Calculated properties

- Ba₂BiCuO₆ in I4/mmm, no. 139: PBEsol cell parameter a 5.765 Å, cell parameter along the c axis 8.259 Å